Computed values

Crystal, Symmetry, Theory, Result
Fr3(NH3)4F3, I-43d, r2SCAN, field gradient Vzz (H) 3.21 ×10²¹ V/m²; field gradient's asymmetry (H) 0.13; quadrupole coupling size (H) 0.222 MHz; highest NQR line (H) 0.174 MHz; field gradient Vzz (F) 0.69 ×10²¹ V/m²; field gradient's asymmetry (F) 0.00
Y2PdCu, P4/mmm, r2SCAN, field gradient Vzz (Y) 0.20 ×10²¹ V/m²; field gradient's asymmetry (Y) 0.00; field gradient Vzz (Pd) -1.67 ×10²¹ V/m²; field gradient's asymmetry (Pd) 0.00; quadrupole coupling size (Pd) 26.7 MHz; highest NQR line (Pd) 8.02 MHz
Ca2YMn3O9, Pnma, r2SCAN+U, field gradient Vzz (Y) -4.46 ×10²¹ V/m²; field gradient's asymmetry (Y) 0.77
YRh4P2, P42/mnm, r2SCAN, field gradient Vzz (Y) 7.30 ×10²¹ V/m²; field gradient's asymmetry (Y) 0.89; field gradient Vzz (Rh) -5.90 ×10²¹ V/m²; field gradient's asymmetry (Rh) 0.63; field gradient Vzz (P) 0.84 ×10²¹ V/m²; field gradient's asymmetry (P) 0.38
Zr6ZnIn, P4/mmm, r2SCAN, field gradient Vzz (Zn) -0.25 ×10²¹ V/m²; field gradient's asymmetry (Zn) 0.00; quadrupole coupling size (Zn) 0.730 MHz; highest NQR line (Zn) 0.219 MHz; field gradient Vzz (In) 0.59 ×10²¹ V/m²; field gradient's asymmetry (In) 0.00
Ca2ScRh5Ge2, P4/mbm, r2SCAN, field gradient Vzz (Ca) 2.13 ×10²¹ V/m²; field gradient's asymmetry (Ca) 0.62; quadrupole coupling size (Ca) 2.10 MHz; highest NQR line (Ca) 0.432 MHz; field gradient Vzz (Sc) -0.26 ×10²¹ V/m²; field gradient's asymmetry (Sc) 0.00
Sc8ZnC4, C2/m, r2SCAN, field gradient Vzz (Zn) 3.85 ×10²¹ V/m²; field gradient's asymmetry (Zn) 0.44; quadrupole coupling size (Zn) 11.4 MHz; highest NQR line (Zn) 3.29 MHz
SrIn3, Pmmn, r2SCAN, field gradient Vzz (Sr) -1.72 ×10²¹ V/m²; field gradient's asymmetry (Sr) 0.05; quadrupole coupling size (Sr) 12.7 MHz; highest NQR line (Sr) 2.11 MHz